HSE06 predicts that strontium hexagallate magnetoplumbite has a HSE06 conduction-band complexity factor of 1, a HSE06 electron effective mass along the lightest direction of 0.28 m_e, a m$_e$* (HSE06, heaviest direction) of 0.32 m_e, a minimum vertical separation between the two lowest conduction bands near the CBM (HSE06) of 0.26 eV, an assured Fermi surface complexity factor for electrons from HSE06 of 1 and an assured m*$_{DOS}$,e (HSE06) of 0.29 m_e.

In the lab, Nb2O5 (phase not stated) shows a density of 4.55 g/cm³ and a cohesive energy of 6.85 eV per atom (atomization enthalpy at 298 K, from measured heats, thermochemical cycle). r2SCAN gives diniobium pentoxide (Pba2, orthorhombic) a density ρ of 5.10 g/cm^3, a ΔE vs. competing phases of 37 meV atom⁻¹ and a cohesive energy (E$_{coh}$) of 6.70 eV/atom.